{"compound": "S substituting for Ti at the (131) twin boundary in C54 TiSi2", "system": "substituting for Ti 1.5 Å from the boundary plane, one solute atom per 0.73 nm², with a the shortest axis and c the longest", "method": "r2SCAN", "remark": "not checked against measurements", "solute binding energy relative to a substitutional site in bulk TiSi2, negative if bound [eV]": -0.25}